DFT results

Within HSE06 hybrid DFT, Ga on Si's site in MgSi2B12 (Pnma) (site 4c at 0.08 0.25 0.87) is found to have a donor level (+/0) above Ev of 0.44 eV, a donor level (+/0) below Ec of 2.20 eV, an acceptor level (0/−) above Ev of 1.03 eV and an acceptor level (0/−) below Ec of 1.61 eV.
Within r2SCAN with HSE06 band edges, V on Cu's site in Cu3PS4 (Pmn21) (site 2a at 0 0.15 0) is found to have a double donor level (2+/+) above Ev of 0.39 eV, a double donor level (2+/+) below Ec of 1.85 eV, a donor level (+/0) above Ev of 1.45 eV, a donor level (+/0) below Ec of 0.79 eV, an acceptor level (0/−) above Ev of 1.50 eV and an acceptor level (0/−) below Ec of 0.74 eV.
Interstitial Sc in zircon-type ScVO4 (I41/amd) was studied in HSE06 hybrid DFT (remark: further charges may be stable), where its triple donor level (3+/2+) above Ev equals 2.44 eV, its triple donor level (3+/2+) below Ec equals 1.81 eV, its double donor level (2+/+) above Ev equals 2.99 eV and its double donor level (2+/+) below Ec equals 1.25 eV.
S on Ga's site in Y3GaS6 (Cmc21) was studied in HSE06 hybrid DFT (remark: further charges may be stable), where its triple donor level (3+/2+) above Ev equals 0.13 eV, its triple donor level (3+/2+) below Ec equals 2.97 eV, its double donor level (2+/+) above Ev equals 0.18 eV, its double donor level (2+/+) below Ec equals 2.92 eV, its transition level (+/−) above Ev equals 0.96 eV and its transition level (+/−) below Ec equals 2.14 eV.
O on As's site next to a vacancy of As in zinc-blende GaAs (F-43m) was studied in r2SCAN meta-GGA (remark: the host may rearrange around O_As–v_As(0); O_As–v_As(-2) can rearrange into a lower defect; the host may rearrange around O_As–v_As(-2); O_As–v_As can rearrange into a lower defect), where its transition level (0/2−) above Ev equals 0.93 eV.
Within PBE0, a Si–N defect pair (SiHf–NO) in monoclinic hafnium oxide (P21/c) (remark: N_O–Si_Hf(+4) has rearranged away from the named sites) is found to have a transition level (4+/3+) above Ev of 1.41 eV.
Within HSE06 hybrid DFT, a Zn–C defect pair (ZnAl–CAl) in alpha-alumina (R-3c) (remark: C_Al–Zn_Al(-3) has rearranged away from the named sites; the host may rearrange around C_Al–Zn_Al(-3); C_Al–Zn_Al(-6) has rearranged away from the named sites; the host may rearrange around C_Al–Zn_Al(-6); C_Al–Zn_Al(-6) may not be converged) is found to have a transition level (3−/6−) above Ev of 6.69 eV and a transition level (3−/6−) below Ec of 1.42 eV.
Within HSE06 hybrid DFT, interstitial H in calcium ferrite-type MgAl2O4 (Pnma) is found to have a transition level (+/−) above Ev of 4.68 eV and a transition level (+/−) below Ec of 2.46 eV.
A vacancy–Mg defect pair (VO–MgHf) in ordered Hf0.5Zr0.5O2 (Pc) (modeled as an ordered alloy) was studied in HSE06 hybrid DFT (remark: the host may rearrange around Mg_Hf–v_O(+2); a lower state of Mg_Hf–v_O(+2) may be missing), where its transition level (2+/0) above Ev equals 1.02 eV and its transition level (2+/0) below Ec equals 4.57 eV.
Within r2SCAN meta-GGA, a F–P defect pair (F_{i}–P_{Si}) in zincblende Si0.5Ge0.5 (modeled as an ordered alloy) (remark: P_Si–F_i(+2) can rearrange into a lower defect) is found to have a transition level (2+/0) above Ev of -0.16 eV.
Within r2SCAN+rVV10 with HSE06 band edges, a vacancy on the Cd sublattice (VCd) in Ag2CdSiTe2Se2 (C2) is found to have an acceptor level (0/−) above Ev of 0.10 eV, an acceptor level (0/−) below Ec of 1.23 eV, a double acceptor level (−/2−) above Ev of 0.37 eV and a double acceptor level (−/2−) below Ec of 0.95 eV.
An interstitial H atom (H_{i}) in ordered Mg0.75Hg0.25Se (P-43m) was studied in r2SCAN+rVV10 with HSE06 band edges, where its transition level (+/−) above Ev equals 1.87 eV and its transition level (+/−) below Ec equals 0.46 eV.
A F interstitial (F_{i}) in L-antimony(III) oxyfluoride (Pnma) was studied in HSE06 hybrid DFT, where its transition level (+/−) above Ev equals 1.40 eV and its transition level (+/−) below Ec equals 2.78 eV.
Gd incorporated on the Zn sublattice (GdZn) in ordered Mg0.25Zn0.75S (I-42m) (Wyckoff 4d, x = 0, y = 0.5, z = 0.25) was studied in r2SCAN with HSE06 band edges (remark: 4f levels left out), where its donor level (+/0) above Ev equals 3.44 eV, its donor level (+/0) below Ec equals 0.17 eV, its acceptor level (0/−) above Ev equals 3.50 eV and its acceptor level (0/−) below Ec equals 0.11 eV.
Within HSE06 hybrid DFT, O incorporated on the F sublattice (OF) in Na5Hf2F13 (C2/m) (Wyckoff 2d, x = 0, y = 0.5, z = 0.5) is found to have a donor level (+/0) above Ev of 1.72 eV, a donor level (+/0) below Ec of 7.30 eV, an acceptor level (0/−) above Ev of 3.91 eV and an acceptor level (0/−) below Ec of 5.11 eV.
An interstitial H atom (H_{i}) in PdGeS3 (C2/m) was studied in r2SCAN+rVV10 with HSE06 band edges, where its transition level (+/−) above Ev equals 1.89 eV and its transition level (+/−) below Ec equals 0.34 eV.
Within HSE06 hybrid DFT, a vacancy on the Y sublattice (VY) in Y3ScO6 (Cmc21) (8b position, fractional coordinates 0.2, 0.39, 0.05) is found to have a double donor level (2+/+) above Ev of 0.53 eV, a double donor level (2+/+) below Ec of 4.86 eV, a donor level (+/0) above Ev of 1.11 eV, a donor level (+/0) below Ec of 4.28 eV, an acceptor level (0/−) above Ev of 1.17 eV and an acceptor level (0/−) below Ec of 4.22 eV.
Nb on Hf's site in Hf3ZrO8 (P1) (site 1a at 0 0.5 0.44) was studied in HSE06 hybrid DFT, where its donor level (+/0) above Ev equals 3.60 eV, its donor level (+/0) below Ec equals 2.19 eV, its acceptor level (0/−) above Ev equals 4.21 eV and its acceptor level (0/−) below Ec equals 1.57 eV.
Within r2SCAN with HSE06 band edges, Mg vacancy in Mg3ZnO4 (Pm-3m) (remark: further charges may be stable) is found to have a double acceptor level (−/2−) above Ev of 0.58 eV and a double acceptor level (−/2−) below Ec of 3.62 eV.
Within r2SCAN with HSE06 band edges, O incorporated on the N sublattice (ON) in MgZrN2 (I41/amd) is found to have a donor level (+/0) above Ev of 1.59 eV and a donor level (+/0) below Ec of 0.00 eV.
Within r2SCAN with HSE06 band edges, a substitutional N atom (NGe) in type-II clathrate germanium (Wyckoff position 8a (0.12, 0.12, 0.12)) is found to have a donor level (+/0) above Ev of 1.37 eV and a donor level (+/0) below Ec of 0.05 eV.
Within r2SCAN+rVV10 with HSE06 band edges, a vacancy on the Sr sublattice (VSr) in Sr3ScP3 (P21/c) (4e (0.31, 0.74, 0.79)) (remark: further charges may be stable) is found to have a triple donor level (3+/2+) above Ev of 0.34 eV, a triple donor level (3+/2+) below Ec of 2.01 eV, a transition level (2+/−) above Ev of 0.69 eV, a transition level (2+/−) below Ec of 1.66 eV, a double acceptor level (−/2−) above Ev of 0.73 eV and a double acceptor level (−/2−) below Ec of 1.61 eV.
Antisite As on the Al sublattice (AsAl) in Sr3AlAs3 (Cmce) was studied in r2SCAN+rVV10 with HSE06 band edges, where its double acceptor level (−/2−) above Ev equals 1.35 eV and its double acceptor level (−/2−) below Ec equals 0.23 eV.
Within DD-RSH-CAM, Zr on Y's site in YCuSe2 (P2/m) (site 1f at 0 0.5 0.5) is found to have a donor level (+/0) above Ev of 1.51 eV and a donor level (+/0) below Ec of 0.37 eV.
O vacancy in KGeO(PO4) (Pna21) (site 4a at 0.23 0.55 0.69) was studied in DD-RSH-CAM, where its double acceptor level (−/2−) above Ev equals 6.21 eV and its double acceptor level (−/2−) below Ec equals 2.05 eV.
K on Ba's site in BaCuScS3 (Cmcm) was studied in HSE06 hybrid DFT, where its acceptor level (0/−) above Ev equals 0.03 eV and its acceptor level (0/−) below Ec equals 1.74 eV.
Within HSE06 hybrid DFT, Ho on Cd's site in Mg2Cd2TeSe3 (C2) (remark: 4f levels left out) is found to have a donor level (+/0) above Ev of 2.35 eV and a donor level (+/0) below Ec of 0.04 eV.
Si on Al's site in BaAl4O7 (Pmn21) (site 4b at 0.12 0.68 0.48) was studied in r2SCAN with HSE06 band edges, where its transition level (+/−) above Ev equals 5.70 eV and its transition level (+/−) below Ec equals 0.36 eV.
Within r2SCAN+rVV10 with HSE06 band edges, F incorporated on the Te sublattice (FTe) in TiGeTe6 (C2/m) (Wyck. 4i, x/a = 0.35, y/b = 0, z/c = 0.98) (remark: further charges may be stable) is found to have a transition level (+/−) above Ev of 0.29 eV and a transition level (+/−) below Ec of 0.27 eV.
A N–B defect pair (NC–BC) in diamond (carbon) was studied in r2SCAN meta-GGA, where its acceptor level (0/−) above Ev equals 4.09 eV.
Within HSE06 hybrid DFT, a vacancy on the S sublattice (VS) in zincblende zinc sulfide (F-43m) is found to have a transition level (2+/0) above Ev of 1.62 eV, a transition level (2+/0) below Ec of 1.75 eV, an acceptor level (0/−) above Ev of 3.10 eV, an acceptor level (0/−) below Ec of 0.27 eV, a double acceptor level (−/2−) above Ev of 3.14 eV and a double acceptor level (−/2−) below Ec of 0.24 eV.
Within r2SCAN with HSE06 band edges, Sr on Ba's site in BaSO4 (Pnma) is found to have a transition level (0/2−) above Ev of 6.24 eV and a transition level (0/2−) below Ec of 1.88 eV.